Calculated properties

At the PBEsol level, a one-layer AlInSSe2 sheet isostructural with α-In2Se3, atomic layers Se-Al-S-In-Se counted from the bottom (vs. polar structure (tetrahedral metal below), AbCaB phase with octahedral metals and centred middle anion, lattice relaxed separately) (remark: not checked against measurements) shows an energy relative to the polar phase of 253.46 meV per 5-atom cell.

According to LDA, an α-In2Se3-type monolayer of Ga2SeTe2 (Se-Ga-Te-Ga-Te from the bottom) (the polar form is the one with its fourfold metal below, in a form with sixfold metals and the middle anion off-centre, on its own relaxed lattice) (remark: not checked against measurements; rough, as the gap is nearly or fully closed; the gap closes away from the polar form, so it's sensitive to the k-mesh) has an energy relative to the polar phase of 43.24 meV per 5-atom cell.

According to r2SCAN, an α-In2Se3-type monolayer of In2S2Se (S-In-Se-In-S from the bottom) (in a form with sixfold metals and the middle anion off-centre, on its own relaxed lattice) (remark: not checked against measurements) has an energy relative to the polar phase of -46.99 meV per 5-atom cell.

At the PBEsol level, an α-In2Se3-type monolayer of Ga2S2Se (S-Ga-Se-Ga-S from the bottom) (in a form with both metals fourfold, on its own relaxed lattice) (remark: not checked against measurements) shows an energy relative to the polar phase of 87.03 meV per 5-atom cell.